{"compound": "gas-phase dissociation Sn(OMe)4⁺ → Sn(OMe)3 + OCH3⁺ (rearranged)", "method": "ωB97M-V//ωB97X-D3(BJ)", "remark": "not checked against measurements", "ΔE_diss(0 K) [eV]": 0.95}
{"compound": "gas-phase dissociation MgMe⁺ → Mg⁺ + CH3", "method": "ωB97M-V//ωB97X-D3(BJ)", "remark": "not checked against measurements", "ΔE_diss(0 K) [eV]": 2.09}
{"compound": "the gas-phase dissociation GeMe3(NCO)⁻ → GeMe2(NCO)⁻ + CH3", "method": "ωB97M-V//ωB97X-D3(BJ)", "remark": "not checked against measurements; the ion is at best metastable; a dipole-bound anion wouldn't show in this basis", "ΔE_diss(0 K) [eV]": 0.57}
{"compound": "gas-phase dissociation WO2H(OiPr)⁺ → WO2(OiPr) + H⁺", "method": "ωB97M-V//ωB97X-D3(BJ)", "remark": "not checked against measurements", "ΔE_diss(0 K) [eV]": 6.43}
{"compound": "the gas-phase dissociation S(O)H⁻ → SO + H⁻", "method": "ωB97M-V//ωB97X-D3(BJ)", "remark": "not checked against measurements", "ΔE_diss(0 K) [eV]": 2.96}
{"compound": "the gas-phase dissociation Hf(NCO)⁺ → Hf⁺ + NCO", "method": "ωB97M-V//ωB97X-D3(BJ)", "remark": "not checked against measurements; spin-contaminated; an atom's spin-orbit lowering may be too small", "ΔE_diss(0 K) [eV]": 4.99}
{"compound": "gas-phase reaction WCl4(OH)⁻ → WCl3(OH) + Cl⁻", "method": "ωB97M-V//ωB97X-D3(BJ)", "remark": "not checked against measurements", "ΔE_diss(0 K) [eV]": 2.78}
{"compound": "unimolecular decomposition of the free BClBr cation to Br + BCl⁺", "method": "ωB97M-V//ωB97X-D3(BJ)", "remark": "not checked against measurements", "ΔE_diss(0 K) [eV]": 5.35}
{"compound": "gas-phase dissociation WO2(OMe)2⁺ → WO2(OMe) + OCH3⁺ (rearranged)", "method": "ωB97M-V//ωB97X-D3(BJ)", "remark": "not checked against measurements", "ΔE_diss(0 K) [eV]": 1.67}
{"compound": "gas-phase dissociation Al(C5Me5)Me2⁻ (rearranged) → AlMe2⁻ + C5Me5", "method": "ωB97M-V//ωB97X-D3(BJ)", "remark": "not checked against measurements; the ion is at best metastable", "ΔE_diss(0 K) [eV]": 2.12}
{"compound": "gas-phase dissociation Ru(allyl)Br⁺ → RuBr⁺ + allyl", "method": "ωB97M-V//ωB97X-D3(BJ)", "remark": "not checked against measurements; a ground state's spin is unsure", "ΔE_diss(0 K) [eV]": 3.21}
{"compound": "gas-phase dissociation Sc(SiMe3)Cl2⁻ → Sc(SiMe3)Cl + Cl⁻", "method": "ωB97M-V//ωB97X-D3(BJ)", "remark": "not checked against measurements", "ΔE_diss(0 K) [eV]": 3.34}
{"compound": "the gas-phase dissociation SiHFBr2⁺ → SiHBr2⁺ + F", "method": "ωB97M-V//ωB97X-D3(BJ)", "remark": "not checked against measurements", "ΔE_diss(0 K) [eV]": 3.50}
{"compound": "gas-phase reaction VOF⁻ → VF + O⁻", "method": "ωB97M-V//ωB97X-D3(BJ)", "remark": "not checked against measurements; unsure, as CCSD(T) disagrees", "ΔE_diss(0 K) [eV]": 6.33}
{"compound": "the gas-phase dissociation GeH3(SiH3)⁺ → GeH3 + SiH3⁺", "method": "ωB97M-V//ωB97X-D3(BJ)", "remark": "not checked against measurements", "ΔE_diss(0 K) [eV]": 1.66}
{"compound": "gas-phase dissociation HfMeF2⁺ → HfMeF⁺ + F", "method": "ωB97M-V//ωB97X-D3(BJ)", "remark": "not checked against measurements", "ΔE_diss(0 K) [eV]": 6.48}
{"compound": "dissociation of Si(OH)4⁺ into Si(OH)3 and OH⁺ in the gas phase", "method": "ωB97M-V//ωB97X-D3(BJ)", "remark": "not checked against measurements", "ΔE_diss(0 K) [eV]": 7.94}
{"compound": "gas-phase dissociation Se(NEtMe)(OH)⁻ → Se(NEtMe) + OH⁻", "method": "ωB97M-V//ωB97X-D3(BJ)", "remark": "not checked against measurements", "ΔE_diss(0 K) [eV]": 1.10}
{"compound": "gas-phase dissociation SiH2(vinyl)⁻ → SiH2⁻ + C2H3", "method": "ωB97M-V//ωB97X-D3(BJ)", "remark": "not checked against measurements", "ΔE_diss(0 K) [eV]": 3.48}
{"compound": "gas-phase dissociation EtSH⁻ (in loosely held pieces) → CH2CH2SH + H⁻", "system": "parent molecule: ethanethiol", "method": "ωB97M-V//ωB97X-D3(BJ)", "remark": "not checked against measurements; the ion is at best metastable", "ΔE_diss(0 K) [eV]": 2.81}
{"compound": "unimolecular decomposition of the free TiClBr3 cation to Cl + TiBr3⁺", "method": "ωB97M-V//ωB97X-D3(BJ)", "remark": "not checked against measurements", "ΔE_diss(0 K) [eV]": 2.16}
{"compound": "breakup of the loosely bound anionic complex NHBr2⁻ into free Br⁻ and neutral NHBr in vacuum", "method": "ωB97M-V//ωB97X-D3(BJ)", "remark": "not checked against measurements", "ΔE_diss(0 K) [eV]": 0.61}
{"compound": "gas-phase dissociation SnMe2(NH2)2⁺ → SnMe(NH2)2⁺ + CH3", "method": "ωB97M-V//ωB97X-D3(BJ)", "remark": "not checked against measurements", "ΔE_diss(0 K) [eV]": 1.05}
{"compound": "the gas-phase dissociation SiCl2I2⁺ → SiClI2⁺ + Cl", "method": "ωB97M-V//ωB97X-D3(BJ)", "remark": "not checked against measurements", "ΔE_diss(0 K) [eV]": 2.39}
{"compound": "gas-phase dissociation AlMe2(GeH3)⁻ → AlMe2 + GeH3⁻", "method": "ωB97M-V//ωB97X-D3(BJ)", "remark": "not checked against measurements", "ΔE_diss(0 K) [eV]": 1.80}
{"compound": "dissociation of SiCl(NH3)⁺ into SiCl and NH3⁺ in the gas phase", "method": "ωB97M-V//ωB97X-D3(BJ)", "remark": "not checked against measurements", "ΔE_diss(0 K) [eV]": 4.94}
{"compound": "gas-phase dissociation AlMe(nBu)⁻ → Al(nBu) + CH3⁻", "method": "ωB97M-V//ωB97X-D3(BJ)", "remark": "not checked against measurements", "ΔE_diss(0 K) [eV]": 2.78}
{"compound": "gas-phase dissociation GeH2(iPr)⁻ → GeH(iPr)⁻ + H", "method": "ωB97M-V//ωB97X-D3(BJ)", "remark": "not checked against measurements", "ΔE_diss(0 K) [eV]": 3.02}
{"compound": "the gas-phase dissociation Me2CO⁺ → CH3C(O)CH2⁺ (rearranged) + H", "system": "parent molecule: acetone", "method": "ωB97M-V//ωB97X-D3(BJ)", "remark": "not checked against measurements", "ΔE_diss(0 K) [eV]": 1.27}
{"compound": "gas-phase dissociation 4-FC6H4NH2⁺ → C6H5FN⁺ (SMILES [NH]c1ccc(F)cc1) + H", "system": "parent molecule: 4-fluoroaniline", "method": "ωB97M-V//ωB97X-D3(BJ)", "remark": "not checked against measurements", "ΔE_diss(0 K) [eV]": 4.10}
{"compound": "unimolecular decomposition of the free CF2BrI cation to Br + CF2I⁺", "method": "ωB97M-V//ωB97X-D3(BJ)", "remark": "not checked against measurements", "ΔE_diss(0 K) [eV]": 0.76}
{"compound": "unimolecular decomposition of the free AsHBr2 cation to Br + AsHBr⁺", "method": "ωB97M-V//ωB97X-D3(BJ)", "remark": "not checked against measurements", "ΔE_diss(0 K) [eV]": 1.57}